| Formula | Space group | Functional | Energy of formation [eV per atom] |
|---|---|---|---|
| La₃Mg₄Al₂ | C2/m | r²SCAN | -0.19 |
| Rb₄YbI₆ | R3̄c | r2SCAN+rVV10 | -1.74 |
| Ti₃FeCo₂ | P4/mmm | r²SCAN | -0.35 |
| MgPd₆Te | P4/mmm | r²SCAN | -0.35 |
| Li₄Al₃Ge₃O₁₂Br | P4̄3n | r²SCAN | -2.44 |
| Mo₂CoPt | Pmm2 | r²SCAN | -0.09 |
| SrPd5Te2 | Immm | r²SCAN | -0.54 |
| C₁₉H₂₄N₄O₂ | P1 | r2SCAN+rVV10 | -0.18 |